{"formula": "Cs2PbThS4", "sg": "P2/m", "xc": "r2SCAN+rVV10 shifted to the HSE06 gap", "refractive index in the long-wavelength limit": 2.33, "high-frequency relative permittivity": 5.42, "real part of the complex refractive index at 589 nm": 2.47, "long-wavelength birefringence": 0.162, "optical birefringence at 589 nm": 0.215, "energy at which direct absorption first reaches 1 per micrometre [eV]": 3.33}
{"formula": "Sn3Rh2Zr3", "sg": "P-62m, No. 189", "xc": "DFT (r2SCAN)", "interband part of Im ε(ω) at a photon energy of 0.5 eV": 45, "interband part of Im ε(ω) at a photon energy of 0.75 eV": 49, "interband part of Im ε(ω) at a photon energy of 1 eV": 63, "interband part of Im ε(ω) at a photon energy of 1.25 eV": 41, "interband part of Im ε(ω) at a photon energy of 1.5 eV": 30, "interband part of Im ε(ω) at a photon energy of 2 eV": 19}
{"formula": "chalcopyrite CdGeAs2", "sg": "I-42d", "xc": "r2SCAN+rVV10 shifted to the HSE06 gap", "refractive index for 589 nm light polarised normal to the c axis": 4.65, "refractive index n_c at 589 nm": 4.79, "observed": "refractive index 3.522 (single crystal, in the basal plane, long-wavelength electronic limit n_inf, extrapolated), refractive index 3.59 (single crystal, at 10600 nm, along c, 293 K)"}
{"formula": "Tb3Ga5O12", "sg": "Ia-3d", "xc": "DFT (r2SCAN)", "average QTAIM atomic volume of Tb [Å³]": 13.2, "average QTAIM atomic volume of Ga [Å³]": 8.1, "average QTAIM atomic volume of O [Å³]": 12.7}